## MoNbTi₂O₈ (molybdenum niobium titanium oxide) [C2/m], -1% biaxial strain in the (010) plane
PBEsol results
density of states within about 0.4 eV of the Fermi level: 0.439 states/eV per atom
spin polarisation near the Fermi level: 21.57 %
largest spin moment on one atom: 1.215 μB
energy relative to the unstrained cell: 2.611 meV/atom
mean in-plane stress, positive in tension: -3.750 GPa

## HfWTi₂O₈ (hafnium tungsten titanium oxide) [Pmm2]
PBEsol results
density of states within about 0.4 eV of the Fermi level: 0.141 states/eV per atom
shear modulus (Hill average): 33.15 GPa
Young's modulus (Hill average): 90.41 GPa
Poisson's ratio (Hill average): 0.364
longitudinal speed of sound in a polycrystal: 5.748 km/s
transverse speed of sound in a polycrystal: 2.660 km/s

## SnFeGe (tin iron germanide) [Ima2], spins alternating (100) planes
PBE results
remark: doubtful
density of states within about 0.4 eV of the Fermi level: 0.971 states/eV per atom

## Ni₄Ag₅Sn₃ intermetallic [P3m1]
vdW-DF2 results
density of states within about 0.4 eV of the Fermi level: 0.519 states/eV per atom

## WMoRuO₉ (tungsten molybdenum ruthenium oxide) [P4mm]
PBEsol results
density of states within about 0.4 eV of the Fermi level: 0.301 states/eV per atom

## RuIr₂NbO₈ (ruthenium iridium niobium oxide) [Imm2]
WC results
density of states within about 0.4 eV of the Fermi level: 0.413 states/eV per atom

## TiCo6Ge6 [P6/mmm], -2% biaxial strain in the (11-20) plane
TPSS results
density of states within about 0.4 eV of the Fermi level: 0.686 states/eV per atom

## SbVSe₄ [P6̄m2], spins alternating (0001) planes
SCAN results
density of states within about 0.4 eV of the Fermi level: 0.388 states/eV per atom
largest spin moment on one atom: 1.262 μB

## ordered ZrSe₀.₅Te₁.₅ [Pm]
SCAN results
density of states within about 0.4 eV of the Fermi level: 0.193 states/eV per atom

## Au₄Al₅Sn₃ intermetallic [P4̄2m], on the lattice of Au4Al5Ga3
PBE results
density of states within about 0.4 eV of the Fermi level: 0.258 states/eV per atom

## TaMo3S6Se2 [Pm], +2% biaxial strain in the (001) plane
PBEsol results
density of states within about 0.4 eV of the Fermi level: 0.245 states/eV per atom

## NaNbOH₃ [P1̄], at 3 GPa
RPBE results
density of states within about 0.4 eV of the Fermi level: 0.158 states/eV per atom

## CaZrIr₆Si₄ (calcium zirconium iridium silicide) [P6/mmm]
PBE results
density of states within about 0.4 eV of the Fermi level: 0.355 states/eV per atom

## HfNb₅C₃N₃ [Cm]
SCAN results
density of states within about 0.4 eV of the Fermi level: 0.335 states/eV per atom

## WAl₅ intermetallic [P6₃22]
PBEsol results
density of states within about 0.4 eV of the Fermi level: 0.173 states/eV per atom

## Ti₂Ta₂NbVC₆ [Amm2]
optB88-vdW results
density of states within about 0.4 eV of the Fermi level: 0.397 states/eV per atom

## HfTi₂C₃ (hafnium titanium carbide) [C2/m]
LDA results
density of states within about 0.4 eV of the Fermi level: 0.168 states/eV per atom

## SnW2MoS8 [P3m1], -2% uniaxial strain along [11-20]
optB88-vdW results
density of states within about 0.4 eV of the Fermi level: 0.077 states/eV per atom

## Ru₄IrCu₃Al₆ intermetallic [Amm2], +1.5% shear strain between [001] and [010]
r2SCAN results
density of states within about 0.4 eV of the Fermi level: 0.451 states/eV per atom
energy relative to the unstrained cell: 0.566 meV/atom
shear stress: 0.918 GPa

## HfSi (hafnium silicide) [Cmcm]
AM05 results
density of states within about 0.4 eV of the Fermi level: 0.372 states/eV per atom

## Mo3TiSe8 [Pmm2]
SCAN results
density of states within about 0.4 eV of the Fermi level: 0.294 states/eV per atom

## NbWMo₂Se₈ (niobium tungsten molybdenum selenide) [P6̄m2], +1.5% uniaxial strain along [1-100]
GFN1-xTB (tight binding) results
remark: doubtful: it relaxed to a cell whose proportions differ from the given one's by over 8%
density of states within about 0.4 eV of the Fermi level: 0.334 states/eV per atom
energy relative to the unstrained cell: 1.681 meV/atom
uniaxial stress, positive in tension: 1.790 GPa

## Hf5NbN6 [P-3m1], +1% biaxial strain in the (0001) plane
PBE results
density of states within about 0.4 eV of the Fermi level: 0.329 states/eV per atom
energy relative to the unstrained cell: 3.257 meV/atom
mean in-plane stress, positive in tension: 4.593 GPa

## Cu2PBr [P-6m2], at 2 GPa
LDA results
density of states within about 0.4 eV of the Fermi level: 0.343 states/eV per atom